DFT results

With LDA, we obtain for arsenic replacing sulfur (next to 2 Mo and 1 W) in a sheet of WMoS2Se2 (1 in every 12 substituted) (remark: doubtful) a workfunction of 5.45 eV.
Calculations on the (100) facet of intermetallic Au5Ag2Al (Pbam) (11.2 Å slab) with r2SCAN yield a workfunction of 4.64 eV.
Calculations on the (110) surface of Ta2WMo (P4/mmm) (9.1 Å film) with LDA yield a workfunction of 4.94 eV.
With PBEsol, we obtain for the (11-20) facet of intermetallic BaLa2Pt (R-3m) (10.6 Å slab) a workfunction of 2.78 eV.
Calculations on the (110) facet of B2 LiTl (16.9 Å slab) with PBEsol yield a workfunction of 3.59 eV.
With MS-B86bl, we obtain for the (110) facet of Sc5SiS4 (I4/m) (5.8 Å slab) a workfunction of 2.53 eV.
Calculations on the (100) facet of intermetallic Pt4Ag5 (I4/mmm) (8.5 Å slab) with HSE06 (remark: doubtful) yield a workfunction of 4.55 eV.
With MS0, we obtain for the (110) facet of francium palladium telluride (Fr2Pd3Te4) (Fmmm) (8.9 Å slab) a workfunction of 3.40 eV.
Calculations on the (010) surface of Pt3In2Sb (Cmcm) (10.6 Å film) with PBEsol yield a workfunction of 4.36 eV.
With HSE06, we obtain for the (100) facet of LaNbPO (P4/nmm) (12.0 Å slab) a workfunction of 3.46 eV.
Calculations on the (100) facet of B11 TiAu (P4/nmm) (5.0 Å slab) with PBEsol yield a workfunction of 3.97 eV.
With r2SCAN, we obtain for the (001) facet of intermetallic Nb5Ru6Pd (Immm) (19.1 Å slab) a workfunction of 4.59 eV.